Formula & System & Functional & Remark & Harmonic normal-mode frequency [1/cm] \\
\hline
hydroxylated α-cristobalite SiO$_{2}$(101) (single silanols, 4.9 OH/nm²) & band of the skeletal bend at C bonded to O and Ru (mixed with the skeletal bend at Ru bonded to seven C and O; antisymmetric Ru-C stretch of C bonded to O and Ru; the 2nd highest in wavenumber of 3 such; one mode per cell) at the reacting site before the step O-Ru(C5H5)(CO)2* + H2O → O-Ru(OH)(CO)2* + CpH (earlier: RuCpEt(CO)2 binds at O-H and loses Et as C2H6), A$_{cell}$ = 1.6 nm² & rev-vdW-DF2 & such values missed their lab check in r2SCAN+rVV10 & 515 \\